Calculated properties

At the LAK with a full core hole on r²SCAN geometries level, an O atom (neighbours Zn at 1.94 Å (which has 5 O), Ga at 1.95 Å (5 O), Ga at 2.02 Å (5 O), Zn at 2.08 Å (5 O)) in InGaZnO₄ (amorphous) (defect-free, melt-quenched sample 6, broadened by 1 eV, energy scale aligned to the experimental peak of ZnO) (remark: not checked against measurements; a learned potential made the glass) shows an O K-edge absorption intensity at the top of peak 1 of 2 (as a cross section) of 1.19 Mb and an O K-edge absorption cross section at the 2nd of 2 peaks of 0.86 Mb.